DFT-r2SCAN predicts that substitutional Si on the C site (next to 2 W) in orthorhombic WYC₂ (space group Pnma) (1 in 16) has a lattice constant a of 5.750 Å, a lattice constant b of 3.417 Å, a lattice constant c of 10.89 Å, a mean distance from the doped site to its 2 nearest neighbours of 2.338 Å and a change in volume per atom of 2.742 %.
DFT-PBEsol predicts that monoclinic AgCuSi₄P₆ (space group Cm) has a calculated band gap of 0.00 eV.
BEEF-vdW predicts that substitutional Al on the Ga site (2-fold site) in tetragonal Ga₅Co (space group I4/mcm) (1 in 20) has a density of states within about 0.4 eV of the Fermi level of 0.414 states/eV per atom.
r²SCAN+SOC gives the tetragonal Cu₄PdPt₅(110) surface (space group P4/mmm) (7.7 Å film) (remark: doubtful) a density of states within about 0.2 eV of the Fermi level of 0.999 states/eV per atom.
DFT-PBEsol predicts that the (100) surface of Ba2MgAs2 (space group Cmc21) (4.5 Å film) has an ionization energy of 2.55 eV.
HISS predicts that Mg2HgS3 (space group Fdd2) has a calculated widest gap near the Fermi level of 3.268 eV and a calculated gap between filled and empty levels of 3.268 eV.
DFT-r2SCAN gives the monoclinic WTi₂(010) surface (space group P2₁/m) (8.9 Å film) a surface energy of 2.22 J/m2.
DFT-r2SCAN predicts that substitutional Sr on the Rb site in tetragonal AgRbC₂ (space group P4/mmm) (1 in 8) has a substitution energy of -0.60 eV.
rVV10 predicts that substitutional P on the Se site (site 5 of 5) in monoclinic ordered Hf₀.₇₅Zr₀.₂₅Se₁.₂₅Te₀.₇₅ (space group Cm) (20% P) has a lattice constant a of 26.30 Å, a lattice constant b of 3.827 Å, a lattice constant c of 6.696 Å, a mean distance from the doped site to its 3 nearest neighbours of 2.557 Å and a change in volume per atom of -3.132 %.
HISS gives the tetragonal Nb₂HfCN₂(100) surface (space group I4mm) (9.4 Å film) a calculated band gap of 0.00 eV.
DFT-r2SCAN gives orthorhombic Al₅NiPt₂CuCo (space group Amm2) a volume of 13.1 Å³/atom.
HISS predicts that a neutral Cu antisite on the Sn site (site 1 of 2) in hexagonal Sn₃CuAu₄ (space group P6̄m2) (32-atom cell) has a density of states within about 0.4 eV of the Fermi level of 0.332 states/eV per atom.